Simulation summary

With hybrid DFT (HSE06), we obtain for Cs3ScF6 (cesium hexafluoroscandate) [R-3c] a calculated Eg of 8.2 eV.